First-principles data

electron-induced loss of a singly charged chlorine cation from gas-phase RuF2Cl2 leaving neutral RuF2Cl and 2 free electrons by ωB97M-V//ωB97X-D3(BJ) (remark: not checked against measurements; a ground state's spin is unsure) -> minimum energy thermochemically required for the reaction at 0 K 15.05 eV